DFT results

| formula | symmetry | system | theory | largest spin moment on one atom [μB] |
|---|---|---|---|---|
| Pb2TiVS6 | Pmm2, no. 25 | biaxially strained by -0.8% in the (001) plane | HSE06 hybrid DFT | 0.955 |